Crystal & Symmetry & Case & Functional & Remark & Result \\
\hline
reaction of H$_{3}$PO$_{4}$ with In(OH)$_{2}$(H$_{2}$O)–OIn(OH)$_{2}$(H$_{2}$O) (model compound for In$_{2}$O$_{3}$) that cleaves the In–O linkage in aqueous solution & - & 3 further explicit waters, etchant at 1 mol/L, an alternative to the lowest path found, a path on which the metal first binds the new group & LC-ωPBE-D3(BJ)/SMD//B3LYP-D4 & this method missed its lab check; the metal has fewer neighbors than in many solids, so may react far more easily than its film; the metal may hold too few waters; ωB97M-V's barriers on metals are below measured ones; forms with a further bridge, which can be much lower, were left out & ΔG‡(25 °C, largest rise from reactants or any earlier minimum) 54.7 kJ mol⁻¹ \\
InAs (F-43m) with Sb on 1.56% of the As sites (2.8×10²⁰ cm⁻³) & - & periodic array of neutral dopants, at the undoped r2SCAN+rVV10 lattice, no spin-orbit coupling & TASK on r2SCAN geometries & the same calculation in HSE06 missed its lab check & calculated doping-induced band gap change between the host-like band edges 0.000 eV \\
HfO2 & Pca21 & La on Hf's site next to Mg on Hf's site, charge 0, spin 1/2, about C1 symmetry & DD-PBE0 on HSE06 geometries & the electron may be partly the host's own & net unpaired spin on all hafnium atoms combined -0.03 electrons; net unpaired spin on all lanthanum atoms combined 0.00 electrons; net unpaired spin on all magnesium atoms combined 0.00 electrons; net unpaired spin on all oxygen atoms combined 1.03 electrons \\
cubic Y$_{2}$O$_{3}$ & Ia$\bar{3}$ & $\mathrm{H_{i}}$-$\mathrm{F_{O}}$ associate, charge -1, spin 1/2, about C1 symmetry, nucleus: Y with 6 O at 2.25 to 2.37 Å, 3.74 Å from the atom with the most spin & DD-PBE0 on HSE06 geometries & - & spin density integrated over the atom's Voronoi cell 0.129 electrons \\
amorphous mixed oxide of indium, gallium and zinc in the atomic proportions 2:1:3 & - & O atom (bonded to 3 In and 1 Zn; 3.59 Å from the defect) at interstitial H (charge -1; as a hydroxyl; nearest metals Zn at 2.5 Å, In at 2.7 Å, Zn at 2.7 Å, Zn at 2.8 Å and In at 3.1 Å) & HSE06 on r2SCAN geometries & such values missed their lab check; a learned potential made the glass; metals trap two of the electrons, and in HSE06 such forms are almost never as stable as charge +1; includes a lasting rearrangement of the glass & ¹⁷O quadrupole coupling constant (C_Q) 2.41 MHz \\
rs-ZnO with 4.17% Ga and 2.08% charge-compensating vacancies on the cation sites & - & stress-free, one quasi-random Zn45Ga2O48 cell & r2SCAN+rVV10 & - & volume per cation 19.18 Å^3 \\
an O vacancy near the interface of SiO2 on relaxed Si0.5Ge0.5(001) & - & 3.1 Å into the amorphous SiO2 from interface 1, at a site bonded to 2 Si, Fermi level at the VBM of Si0.5Ge0.5, against O2 molecules & HISS & one site in one model; not checked against measurements & E$_{form}$(q = +1) 8.55 eV; E$_{form}$(q = 0) 6.03 eV \\
interstitial H near the Al$_{2}$O$_{3}$/Ge(001) interface & - & 0.0 Å into the amorphous Al2O3 from interface 2, the lower (001) face of Ge against Al2O3, bonded to 1 O at charge +1, bonded to 1 Ge at charge -1 & HSE06 & one site in one model; one charge is only metastable; its depth differs with its charge; this method missed its lab check & E$_{t}$ − E$_{v}$ (+1/-1), Ge 0.82 eV; energy from the +1/-1 defect level up to the conduction band minimum of germanium -0.15 eV; defect level (+1/-1) above E$_{V}$ of a-Al$_{2}$O$_{3}$ 3.07 eV; E$_{c}$ − E(+1/-1), amorphous Al$_{2}$O$_{3}$ 2.37 eV \\
a-Ta$_{2}$O$_{5}$ functionalized with OH at 4.7 groups/nm² & - & surface O atom (bonded to H and Ta, and to Ti of the adsorbate; 2.1 Å below the adsorbate-free surface's top heavy atom) beside the adsorbed product of the step O-H* + O-Ti(NMe2)3* → (O)2Ti(NMe2)2* + HNMe2 (earlier: Ti(NMe2)4 binds at O-H and loses NMe2 as HNMe2), coverage 0.79 per nm² & r2SCAN+rVV10 & one small patch, and a learned potential made the glass; the surface is metastable, as it has a lower form; the product may have lower forms & d(O–H) 0.96 Å; d(O–Ta) 2.13 Å; oxygen–titanium bond distance to the adsorbate 2.00 Å \\
amorphous Ga-Zn-O with Ga:Zn = 2:1 & - & O atom (bonded to 2 Ga and 1 Zn; 2.47 Å from the defect) at interstitial H (charge -1; as H on metal; nearest metals Ga at 1.6 Å, Zn at 2.1 Å, Ga at 2.3 Å, Ga at 2.9 Å and Ga at 3.1 Å) & LAK on r2SCAN geometries & such values missed their lab check; a learned potential made the glass; usually not the lowest form at this charge; includes a lasting rearrangement of the glass & ¹⁷O quadrupole coupling constant (C_Q) 4.99 MHz \\
CuAu-type InGaAs$_{2}$ & - & $\mathrm{V_{In}}$-$\mathrm{S_{As}}$ associate, an ordered alloy, in its lowest form at each charge & r²SCAN & the spin is unsure; one charge would lose its carrier to a band; not checked against measurements & charge-state transition level (0/−1) referenced to the VBM 0.00 eV; dε(0/-1)/dP, referenced to the VBM -26 meV/GPa; pressure coefficient of E$_{C}$ − ε(0/-1) 122 meV/GPa \\
pristine (110) surface of rutile TiO$_{2}$ & - & ordered monolayer of the alcohol C18H38O (R-OH → RO* + H*, R = octadecyl, H* on a surface anion), 5.23 molecules per nm², 2 per cell & BEEF-vdW on rev-vdW-DF2 geometries & this kind of calculation missed its lab check; sensitive to the slab's thickness; such changes were mostly too negative; not every molecule is bonded to the surface; protons moved, so the layer isn't quite the equation's product & ΔWF upon coating (vacuum-level offset, band bending not included) -1.57 eV \\
bixbyite In$_{2}$O$_{3}$ & - & $\mathrm{F_{O}}$-$\mathrm{C_{O}}$ associate, charge -1, C1 symmetry, local vibrational mode: the 2nd highest of 3 & r²SCAN & may lie within the host's longitudinal optical band & kinetic energy distribution (KED) fraction for the C atom in the defect 0.57; modal KE fraction (nearby O, higher value of 2) 0.20; fractional contribution of a nearby oxygen atom to the kinetic energy of the mode (lesser of 2 such contributions) 0.07; displacement angle θ relative to ⟨100⟩ (defect C) 10 deg \\
A-type La$_{2}$O$_{3}$ & - & $\mathrm{N_{O}}$ defect, net spin 0 μB at charge +7 and 1 μB at charge +6, in a metastable form at charge +6 & HISS & it has rearranged away from the named sites; one charge is never the lowest (negative U); an unsure charge correction; such values missed their lab check & vertical photoluminescence energy for electron capture at charge +7 0.39 eV; E$_{abs}$ for electron photoemission to the conduction band from q = +6 (vertical) 2.87 eV \\
Fe_B defect in a freestanding h-BN monolayer & - & - & r2SCAN+rVV10 + spin-orbit coupling & such values missed their lab check & charge-state transition level (+1/0) referenced to the VBM -0.22 eV; ε(+1/0) vs. vacuum -6.26 eV; charge-state transition level (0/−1) referenced to the VBM 3.33 eV; ε(0/-1) vs. vacuum -2.71 eV \\
the first transition state in the aqueous cleavage of the Si-F bond of Si(OH)3-F by OH⁻ & - & no further explicit waters, etchant at 1 mol/L, associative path; at this point: Si-O forms and H transfer & ωB97M-V/SMD//B3LYP-D4 & - & Wiberg bond index of the Si–F bond to the leaving group 0.60; IAO charge on the central Si atom 1.98 e; IAO-derived partial atomic charge on the F being displaced -0.60 e; Wiberg bond index of the forming Si–O bond 0.11 \\